DFT results

1. TaNbFe2B2 [No. 38], neutral missing Nb atom (VNb), 30-atom cell, from the pure elements: MACE-MPA-0 (machine-learned potential) formation energy 4.06 eV
2. Ga4N2PAs (0 1 0) [No. 8], 3.5 Å film: r2SCAN+D4 (remark: doubtful: it includes the strain energy of another functional's geometry) surface energy 0.36 J/m2
3. V8Cr (1 0 0) [No. 139], 13.3 Å film: HSE03 calculated band gap 0.00 eV
4. CaIn2Te3S [No. 5]: HSE06 formation energy -0.81 eV/atom
5. Rh3Bi2S2 [No. 199], Br dopant on a S site (BrS), 1 in 8: r2SCAN+SOC density of states within about 0.4 eV of the Fermi level 0.535 states/eV per atom
6. PdZn8 [No. 139]: HSE06 density of states within about 0.4 eV of the Fermi level 0.207 states/eV per atom
7. PtPd9Zn2 [No. 123], neutral antisite Pt on the Zn sublattice (PtZn), 48-atom cell, from the pure elements: HSE06 (remark: doubtful: it includes the strain energy of another functional's geometry) formation energy 1.50 eV
8. Au8Ge [No. 139], neutral antisite Ge on the Au sublattice (GeAu) (next to 11 Au and 1 Ge), 27-atom cell, Ge-rich: PBEsol formation energy 0.09 eV